DFT results

Q: What does hybrid DFT (HSE06) give for Sr₂AcPaP₄ in P2/m?
A: The computed band gap is 0.73 eV.

Q: What does hybrid DFT (HSE06) give for Cs(Cl₂)(NO₃)₂ in P1̄?
A: The computed band gap is 0.00 eV.